Computed values

At the DFT (LDA) level, beta-dimolybdenum nitride shows a D(E) averaged from about 0.2 eV below to about 0.2 eV above EF of 0.717 states/eV per atom.